First-principles data

formula  symmetry  case  functional  remark  result
amorphous InGaZnO4 (cooled at 3 K/ps)  -  O atom (of a hydroxyl; neighbours Ga at 1.84 Å (which has 4 O), Zn at 2.02 Å (5 O); H at 0.983 Å; 0.98 Å from the defect) at interstitial H (charge +1; as a hydroxyl; nearest metals Ga at 2.4 Å, Zn at 2.5 Å, In at 2.9 Å, Zn at 3.0 Å and Ga at 3.3 Å)  r2SCAN with a full core hole  such values missed their lab check; a learned potential made the glass  chemical shift of the O K absorption edge onset vs. the same atom with the defect absent 2.23 eV; O K-edge XAS spectral centroid relative to that of the same atom in the absence of the defect 1.23 eV
Mo(CH3)F5(a) → MoF5(a) + CH3(a) on the molybdenum (111) surface  -  -  optB88-vdW//rev-vdW-DF2  the same calculation in rev-vdW-DF2 missed its lab check; a lower path, on which other bonds change too, may exist; only an estimate, as no saddle converged  intrinsic activation energy of the surface step, from the adsorbed reactant 1.15 eV
the aqueous cleavage of the Zn-O bond of Zn(OH)(H2O)2-OZn(OH)(H2O)2 (a cluster model of an oxide of In, Ga, Zn or Sn, such as IGZO or ITO) by HCl  -  3 further explicit waters, etchant at 1 mol/L, its parts already together, a path on which the metal first binds the new group  PBE0-D3(BJ)/SMD//B3LYP-D4  this method missed its lab check; includes the metal's uptake of water; the metal may hold too few waters; forms with a further bridge, which can be much lower, were left out  free energy of the pre-reaction complex with respect to the isolated reactants at 25 °C -54.4 kJ/mol; ΔG(separated reactants → intermediate) at 25 °C, with the bond still intact and a new ligand other than water on the metal -83.8 kJ/mol; G_rel(TS2) at 25 °C (Zn–O bond rupture, isolated reactants = 0) -43.5 kJ/mol
rearranged form of amorphous HfO2 with F, then modified (O replaced by 2 F: 5.0 per nm²)  -  recoil ejection of HfF5 from the surface, kick along the outward normal to the group HfF5 as a whole with ligands that it shared with its neighbours, which has 2 Hf-F and 4 F-Hf bonds to the surface and whose Hf lies 1.82 Å below the highest atom, 1.19 nm² cell at 0 K, one trajectory after a recoil of 7.741 eV, the departing fragment being the kicked atoms with any ligands that hung on them, less any that have broken away  r2SCAN molecular dynamics  may be off, as the trajectory didn't conserve energy well; a learned potential made the glass  greatest force pulling the departing fragment back 5.95 eV/Å; rise of the departing fragment at the greatest force 0.51 Å
Ga-on-Hf substitutional defect near the amorphous HfO2/amorphous InGaZn4O7 heterointerface  -  z = 1.0 Å into a-HfO2 (z = 0 at interface 1), bonding neighbors: 7 O  HISS  one site in one model; includes a wider rearrangement of the stack; involves a charge at which the stack's own anions bond to each other; not converged with the cell's size; the same calculation in HSE06 missed its lab check  disproportionation energy U_eff for 2 D^q → D^(q+1) + D^(q−1), q = 0 -2.02 eV
O2(a) → 2 O(a) over Ru(0001) predosed with Cl to 5.9 atoms/nm²  -  1.02 nm² of surface per periodic cell  harmonic transition-state theory on r2SCAN+rVV10//rev-vdW-DF2  the same calculation in rev-vdW-DF2 missed its lab check on clean surfaces' barriers  log10(kf/s⁻¹) at 200 °C 12.3; log10(kf/s⁻¹) at 300 °C 12.5; log10(kf/s⁻¹) at 400 °C 12.6; log10 of the reverse rate constant in s⁻¹ at 300 °C, per site at unit coverages -18.3
3C-SiC (F-43m) with Se on 3.12% of the C sites (1.5×10²¹ cm⁻³)  -  periodic array of neutral dopants, at the undoped r2SCAN lattice, no spin-orbit coupling  DFT-r2SCAN  not checked against measurements  Fermi level relative to the conduction band minimum in the rigid-band model of the undoped host with the same number of electrons 0.960 eV; DOS(EF) of the pristine host under equivalent rigid-band electron doping 5.6e+21 per eV per cm³
amorphous 2:1:3 indium-gallium-zinc oxide  -  O atom (bonded to 1 Ga and 3 Zn at 1.86 to 2.08 Å), sample 5, generated by quenching, no defect introduced  DFT-r2SCAN  such values missed their lab check; a learned potential made the glass  ¹⁷O quadrupole coupling C_Q (eQV_zz/h) -2.41 MHz; asymmetry parameter η of the electric field gradient tensor 0.67
NbSi2  P6222  Cd migration by the vacancy mechanism, on Si's site, paired with a vacancy of Si  optB86b-vdW on r2SCAN geometries  the same calculation in r2SCAN missed its lab check  extrinsic diffusion activation energy (fixed vacancy concentration) 0.69 eV
Os adatom on Ir(111)  -  -  DFT-PBEsol  the same calculation in r2SCAN+rVV10 missed its lab check on metal adatoms; functionals disagree on its spin  adatom adsorption energy E_ads (gas-phase atom as zero, negative if bound) -6.525 eV
PdSi  Pnma  MnP-type structure, axes b < a < c, in shear on (101) along [010], other stresses relaxed  RPBE  not checked against measurements  engineering shear strain at peak shear stress 14.9 %
substrate-free TiO2 film (tetragonal rutile, P42/mnm) with (110) orientation and 6 layers of cations  -  bare 2×1 supercell of 38 Å² with 2 Sm substituting for Ti and 1 O vacancy, dopants in cation layer 2 from the surface  r2SCAN+rVV10  not checked against measurements; the k-mesh can miss a band edge; 4f levels left out  ionization energy of the surface near the dopants 7.98 eV; IE (face away from the dopants) 7.70 eV; χ (dopant-side surface) 5.56 eV; depth of the conduction band minimum below the vacuum level of the far face 5.28 eV; calculated energy band gap (counting any surface states) 2.42 eV
CH3CHCH adsorbed on η2-CuAl(001) terminated by Al and Cu (axes b < c < a)  -  -  rev-vdW-DF2  -  net adsorbate charge (Bader partitioning of the electron density) -0.90 e; adsorbate-induced work function change, one adsorbate per 1.23 nm² -0.25 eV; highest harmonic wavenumber of the adsorbate 3013 cm^-1
w-aluminum nitride  -  C replacing Al, Cs geometry, charge q = +2  RPBE at r2SCAN's lattice  -  average distance between the defect C atom and 3 neighboring N atoms 1.420 Å
tetragonal zinc orthostannate  P4_122, tetragonal  Ga replacing Sn  DFT-HSE06  not checked against measurements  most positive thermodynamically stable charge state 1 e; q_min (lowest stable charge state) -1 e
reaction Ru(acac)2(CO)2* → Ru(acac)2(CO)* + CO* on Al-terminated RuAl(100) precovered with 1.9 acac per nm²  -  1.61 nm² cell, acac: acetylacetonate  RPBE//rev-vdW-DF2  -  coverage-induced shift of the transition-state energy from its clean-surface value, both relative to the gas phase 0.82 eV
hydroxylated anatase TiO2(001), with 4.7 terminal OH per nm²  -  reaction O-H* + SiH3(NiPr2) → O-SiH3* + HNiPr2 (first ligand exchange), 1.28 nm² cell  rev-vdW-DF2//r2SCAN+rVV10  not checked against measurements  energy of adsorption before reaction, with negative values for bound states -0.81 eV; E_rxn (separated products vs. separated reactants) -0.72 eV; reaction energy ΔE, separated reactants → adsorbed products (before desorption) -1.06 eV; ΔE_des of the gaseous product 0.34 eV
dissociation of adsorbed Al(CH3)3 into adsorbed Al(CH3)2 and CH3 on Al-terminated Al3Ta(110) with 7.2 preadsorbed Br atoms per nm²  -  1.4 nm² of surface per periodic cell  optB88-vdW//rev-vdW-DF2  the same calculation in rev-vdW-DF2 missed its lab check on clean surfaces' barriers; the layer has a lower arrangement that the search missed; the surface itself rearranges; counts from the reactant's rearranged layer; may include a further rebuilding of the surface; it binds differently on the clean surface; the clean surface's value is doubtful  coverage-induced shift of the transition-state energy from its clean-surface value, both relative to the gas phase 0.62 eV
WO3 in non-crystalline form  -  reaction W-O + HF → W-F + H-O of one molecule with one W-O bond, 1.69 Å W–O, a typical choice, attacked W with 6 O around it, leaving O with 1 W around it  r2SCAN+rVV10  a learned potential made the glass; its cells are open ones, with large voids; the attacked bond doesn't fully break  calculated band gap Eg at Γ for the transition structure 2.58 eV; calculated product-state energy gap of the cell at the Gamma point 2.57 eV
amorphous Al2O3 on amorphous SiO2  -  O atom (bonded to 2 Si at 1.61 to 1.62 Å with an angle of 133°; 5.0 Å from the defect's centre; 1.9 Å into the amorphous SiO2 from the interface) at an O vacancy (charge 0; 3.1 Å into the amorphous SiO2 from the interface) in a stack  r2SCAN ΔSCF on HSE06 geometries  atoms' shifts narrowly missed their lab check; one small model of the interface; includes this model's interface dipole  EB − ⟨EB⟩ for O 1s (average taken inside the amorphous Al2O3 without the defect) 0.83 eV
amorphous 2:1:1 indium-gallium-zinc oxide  -  O atom (bonded to 3 In; 2.65 Å from the defect) at an O vacancy holding one H (charge -1; as H on metal; the missing O was bonded to 1 In, 2 Ga and 1 Zn; nearest metals Ga at 1.6 Å, Ga at 1.6 Å, Zn at 2.1 Å, In at 2.1 Å and In at 3.7 Å)  DFT-r2SCAN  such values missed their lab check; a learned potential made the glass; it may ionize in a larger cell; metals trap two of the electrons, and in HSE06 such forms are almost never as stable as charge +1  ¹⁷O quadrupole coupling C_Q (eQV_zz/h) -3.02 MHz; asymmetry parameter η of the electric field gradient tensor 0.78
β-gallium(III) oxide  C2/m, monoclinic  defect pair of a native O interstitial and Hf replacing Ga, charge +1, on the Ga site with 6 O at 1.94 to 2.07 Å and the O site with 3 Ga at 1.84 to 1.94 Å, atom: Hf with 7 O at 2.03 to 2.18 Å, part of the defect  PBEsol ΔSCF on r2SCAN geometries  such values missed their lab check, which had only other elements; the frozen core may make Hf's shifts 10 to 20% too large  Hf 4f binding energy minus that of hafnium substituting for gallium in charge state +1 -0.07 eV
SiF2I2* dissociation to SiF2I* + I* on the CoSi2(110) surface exposing both Co and Si  -  -  optB88-vdW//rev-vdW-DF2  the same calculation in rev-vdW-DF2 missed its lab check  intrinsic activation energy of the surface step, from the adsorbed reactant 0.15 eV; apparent activation energy relative to the gas-phase reactant -0.74 eV
RuCp2 adsorbed on bare monoclinic ZrO2(001)  -  associative (non-dissociative) adsorption at 0.93 nm⁻²  HSE06-D3//r2SCAN+rVV10  not checked against measurements; the surface is metastable, as it has a lower form; a bond of the surface opens  adsorption energy E_ads (negative = exothermic) -1.55 eV